Simulation summary

| crystal | space group | system | theory | energy of substitution [eV] |
|---|---|---|---|---|
| NiAs-type titanium monoselenide | - | point defect Pd_{Ti}, 1 in every 18 substituted | GGA-PBEsol | 2.12 |
| NbO | Pm-3m | F substituting for O, 1 in 12 | r2SCAN+D3(BJ)-ATM | 1.80 |